crystal & symmetry & case & functional & remark & classical electron capture barrier at charge +2 from the configuration coordinate diagram [eV] & Marcus barrier height for electron trapping at the defect with charge +2 [eV] & activation barrier for capture of a hole at charge +1, Marcus model [eV] \\
\hline
wurtzite GaN & P63mc & Ge on Ga's site next to interstitial H, net spin 0 μB at charge +2 and 1 μB at charge +1, in a metastable form at charge +2 & DFT-HSE06 & one charge is never the lowest (negative U); the pair isn't bound at some charges; from an extrapolated curve; such barriers missed their lab check, and real ones can be far lower & 0.14 & 0.06 & 0.09 \\